According to HSE06 on r²SCAN+rVV10 geometries, an unsupported 6-cation-layer (001) slab cleaved from ferroelectric o-Hf₀.₅Zr₀.₅O₂ (Pca21) (polar axis c, Hf and Zr in alternate planes, at +3% biaxial strain, bare, faces named by its polarization as cut) (remark: not checked against measurements; the film left that phase as it relaxed, and what it became depends on the search) has a surface excess energy per unit area, averaged over both sides and referenced to the equally strained crystal of 1.217 J m⁻², an energy relative to the unstrained bulk monoclinic (P21/c) phase of 501.3 meV per cation and an E_vac at the face with positive polarisation charge referenced to E_vac at the face with negative polarisation charge of 0.00 eV.
At the r²SCAN+rVV10 level, an unsupported 5-cation-layer (111) slab cleaved from ferroelectric o-HfO₂ (Pca21) (polar axis along c, 3 H₂O adsorbed on each surface per 45 Å² cell) (remark: not checked against measurements; includes the effect of the field from its faces' net charge) shows a slab energy in excess of the bulk crystal and free H₂O at 0 K, divided by the total area of both surfaces of 0.166 J m⁻² and an E − E_ref (ref.: bulk monoclinic P21/c with isolated H₂O at 0 K) of 91.4 meV per cation.
According to LDA on r²SCAN+rVV10 geometries, an unsupported 3-cation-layer (111) slab cleaved from ferroelectric o-ZrO₂ (Pca21) (polar axis along c, 4 H₂O adsorbed on each surface per 46 Å² cell) (remark: not checked against measurements; includes the effect of the field from its faces' net charge) has a slab energy in excess of the bulk crystal and free H₂O at 0 K, divided by the total area of both surfaces of -0.659 J m⁻² and an E − E_ref (ref.: bulk monoclinic P21/c with isolated H₂O at 0 K) of -273.6 meV per cation.
At the r²SCAN+rVV10 level, a free-standing (0001) film of 4 cation layers cut from wurtzite (P63mc) ZnO (bare, faces named by its polarization as cut) (remark: not checked against measurements; the film left that phase as it relaxed, and what it became depends on the search) shows a surface excess energy per unit area relative to the parent crystal, averaged over both sides of 1.408 J m⁻², a ΔE vs. bulk WZ (P63mc) of 397.2 meV per cation and an E_vac at the face with positive polarisation charge referenced to E_vac at the face with negative polarisation charge of 0.00 eV.